Calculated properties

1. low-cristobalite SiO2(101) carrying 4.9 single (Q³) SiOH groups per 100 Å², reaction O-WF5* + glycol → O-WF4(OCH2CH2OH)* + HF (co-reactant's ligand exchange; following O-H* + WF6 → O-WF5* + HF; the grafted W is bonded to one O of the surface), simulation box cross-sectional area: 1.63 nm2: transition-state theory on HSE06-D3(BJ)//r²SCAN+rVV10 with a ωB97M-V cluster correction (remark: r2SCAN+rVV10 missed its lab check on barriers) log10(kf/s⁻¹) at 400 °C starting from the adsorbed pre-reaction complex 4.2
2. saddle point for H migration into the Al-terminated (110) surface of Al3Ta, H at 1.4 at./nm², between its strongest binding sites 0 to 2.15 Å and 2.15 to 5 Å under the surface: rev-vdW-DF2 largest host-lattice atomic displacement u_max 0.37 Å, strain energy in the host matrix 0.34 eV
3. Al(N(CH3)2)2(Me-amd) adsorbed on Al-terminated Ni2Al3(10-11), Me-amd: N,N'-dimethylacetamidinate: detailed balance with unit sticking on optB88-vdW//rev-vdW-DF2 (remark: the same calculation in rev-vdW-DF2 missed its lab check on binding energies) log10(k_des/s⁻¹) at 200 °C -11.8, log10(k_des/s⁻¹) at 300 °C -5.8, log10(k_des/s⁻¹) at 400 °C -1.5
4. single Ar atom inserted into amorphous Ti37Al27C36, averaged over supercells, no ZPE correction: DFT-r2SCAN (remark: not checked against measurements; a site's energy may be too low, if the glass itself settled; a most stable site has a host atom moved to another place, and a lower one may have been missed; the glass itself settled at a site, which makes this unsure; a learned potential made the glass) solution energy at the most stable site per atom, from Ar gas 3.52 eV
5. hydrogenated amorphous Si network (H12Si108) in which 10% of the atoms are H, reaction Si-H + NH3 → Si-NH2 + H2 of one molecule with one Si-H bond, one bond of length 1.51 Å picked for a low product, attacked Si linked to 1 H and 3 Si, leaving H linked to 1 Si: PBE0-D3(BJ) on r²SCAN+rVV10 geometries (remark: barely checked against measurements; a learned potential made the glass; probably about 0.2 eV too low, to judge by coupled cluster on molecules; the highest of 2 saddles) barrier height from the molecule's lowest-energy configuration adjacent to the bond 0.86 eV
6. gas-phase conversion of MoOCl3 to MoO(SiCl3)Cl2 via silylation by Si2Cl6 with release of SiCl4: ωB97M-V//ωB97X-D3(BJ) (remark: not checked against measurements) 298 K reaction enthalpy -40.1 kJ/mol, reaction Gibbs energy ΔrG at 100 °C and 1 bar -34.8 kJ/mol, reaction Gibbs energy ΔrG at 200 °C and 1 bar -33.7 kJ/mol, reaction Gibbs energy ΔrG at 300 °C and 1 bar -32.6 kJ/mol, reaction Gibbs energy ΔrG at 400 °C and 1 bar -31.5 kJ/mol
7. thermal ALD process for NiAl with NiCl2 as the first precursor and AlH(CH3)2 as the second reactant on Al-terminated NiAl(100), doses: 10 Pa for 2 s then 100 Pa for 10 s, with 5 s purges: a mean-field microkinetic model on r²SCAN+rVV10//rev-vdW-DF2 (worse than guessing on published processes) (remark: this model missed its lab check; growth may be false or begin too cold, as the functionals may put it too far downhill; growth from the precursor alone may be false; saturation is unsure, as dense layers rebuild the surface; the cycles deposit an excess of the co-reactant's metal, off the film's composition, with solid C favoured; the amount may depend on the film's assumed reach; the co-reactant alone keeps depositing its own metal) net Al atom uptake per ALD cycle at 200 °C 2600 atoms/nm², net Ni atom uptake per ALD cycle at 200 °C 17 atoms/nm²
8. second transition state in the aqueous cleavage of the Ti-N bond of TiF3-NH2 (a cluster model of the oxidised surface of a nitride of Ti) by HF2⁻, 3 further explicit waters, etchant at 1 mol/L, a path on which the metal first binds the new group; at this point: Ti-N breaks: B3LYP-D4/C-PCM distance between the central Ti and the leaving N 2.949 Å, imaginary-mode frequency νi (magnitude) 129 cm-1
9. single H atom inserted into amorphous Ta4N, one structural model, bottleneck (highest saddle) of the easiest percolating pathway, distances to Ta: 1.83, 1.92, 1.95 Å: DFT-r2SCAN (remark: a learned potential made the glass) net Bader charge of the hydrogen atom -0.60 e, approx. partial volume V_H 2.1 Å^3, largest displacement of any host atom (here Ta) 0.22 Å
10. manganese at a Σ5 (001) twist grain boundary in face-centered cubic copper, taking the place of copper atoms, 3.13 solute atoms per square nanometre: PBEsol + Landauer transport (remark: the same calculation in r2SCAN missed its lab check on pure metals' clean boundaries; what a magnetic solute adds depends strongly on the functional; may not be converged) change in specific resistance relative to the clean grain boundary 0.111 fΩ m², specific resistance 0.271 fΩ m², mean electron reflectance 23.1 %, ballistic Landauer conductance per unit area 0.8536 ×10¹⁵ S/m²
11. the reaction HI* → H* + I* on Si-terminated ZrSi2(021) (axes c < a < b): r²SCAN+rVV10//rev-vdW-DF2 (remark: not checked against measurements) ΔE of reaction with adsorbates at infinite separation -2.20 eV
12. Hf-N scission by HF2⁻ at an oxidized Hf nitride surface (aqueous, cluster model Hf(OH)3-NH2), plus 3 explicit H2O, etchant conc. 1 M, route beginning with attachment of the incoming group to the metal: PBE0-D3(BJ)/SMD//B3LYP-D4 (remark: this method missed its lab check; includes the metal's uptake of water; the metal may hold too few waters) G(product complex) − G(separated reactants) at 25 °C -156.6 kJ/mol
13. alpha-GaN, (B_Ga + As_N) complex, net magnetization 0 μB (q = +2), 1 μB (q = +1): DFT-r2SCAN (remark: one charge would lose its carrier to a band; from an extrapolated curve; such barriers missed their lab check, and real ones can be far lower) classical e⁻ capture barrier (CCD curve crossing, q_initial = +2) 0.12 eV
14. CH3CH(CH2)NC(CH3)NCH(CH3)CH3* → CH3CH(CH2)NC(CH2)NCH(CH3)CH3* + H* on the Ni/Si-terminated NiSi(010) surface (lattice parameters b < a < c): rev-vdW-DF2 (remark: not checked against measurements; the surface itself rearranges) ΔE of reaction with adsorbates at infinite separation -0.23 eV
15. amorphous InGaZnO4 with a surface OH density of 6.9 nm⁻², band of the C-C stretch of CH3 bonded to C (one mode per cell) at the reacting site after the step O-H* + ZnEt2 → O-ZnEt* + C2H6, computational cell 1.2 nm² in area: DFT-PBEsol (remark: not checked against measurements; one small patch, and a learned potential made the glass; the product may have lower forms) IR intensity per cell with the field normal to the surface 0.0 km/mol
16. NH3-promoted hydrolytic cleavage of the Si–O bond of Si(NH2)2(OH)-OSiH3 (a cluster representing silicon oxynitride) in water, 3 additional explicit water molecules, 1 M etchant, associative mechanism, second alternative to the lowest pathway found: PBE0-D3(BJ)/SMD//B3LYP-D4 (remark: this method missed its lab check) ΔG‡(25 °C, largest rise from reactants or any earlier minimum) 78.6 kJ/mol